PBE0-D3(BJ)//ωB97X-D3(BJ) predicts that the product complex of the gas-phase ligand exchange Co(tmeda)Cl2 + Al(C2H5)3 → Co(tmeda)(C2H5)Cl + Al(C2H5)2Cl (quartet; tmeda: tetramethylethylenediamine) (remark: not checked against measurements) has a H − H(separated reactants) at 298 K of -95.3 kJ/mol.
r²SCAN-D4//ωB97X-D3(BJ) predicts that the entrance-channel complex of the gas-phase RhCl2I + HI → RhClI2 + HCl protolysis (in the S = 1 spin state) (remark: not checked against measurements) has a H − H(separated reactants) at 298 K of -49.9 kJ/mol.
r²SCAN-D4//ωB97X-D3(BJ) predicts that an intermediate (IM) formed from TiCl4 and SiHCl en route to the insertion product Ti(SiHCl2)Cl3 in the gas phase (off-path singlet with both the original and the newly formed bonds) (remark: not checked against measurements) has a H − H(separated reactants) at 298 K of -83.3 kJ/mol.
ωB97M-V//ωB97X-D3(BJ) gives the reactant complex of the gas-phase insertion SiH(N(CH3)2)3 + SiCl2 → CH3N(CH3)Si(N(CH3)2)(SiHCl2)N(CH3)CH3 (singlet state) (remark: not checked against measurements) a H − H(separated reactants) at 298 K of -84.9 kJ/mol.